calcite-type iron borate
functional: DFT-PBEsol
largest local spin magnetic moment μ_spin: 3.622 μB
expt.: ordered moment 4.7 μB (for Fe, 77 K)

ordered Hg0.4Zn0.6Se (Imm2), (100)-oriented surface, 8.2 Å thin film
functional: DFT-PBEsol
electron affinity: 4.35 eV

Ti6SiC2 (P-6)
functional: DFT-PBEsol
cell volume per atom: 12.6 Å^3/atom

GaAlNP (Pmc21)
functional: OFR2
remark: doubtful: the gap is so narrow that the bands may be inverted
average electron effective mass: 0.26 m_0

Sr2RuCoSi2 (P-4m2)
functional: DFT-r2SCAN
bulk modulus K: 37 GPa

TaW6Al (P4/mmm), neutral Ta vacancy defect, 32-atom supercell, elemental reference states
functional: DFT-r2SCAN
formation energy E_f: 4.04 eV

YMo4Cu3O12 (Im-3)
functional: HSE03
computed band gap: 0.00 eV

Mg3La3AuIn2 (P-62m), (10-10)-oriented surface, 19.9 Å thin film
functional: BLYP
DOS near EF (about ±0.2 eV): 1.038 states/eV per atom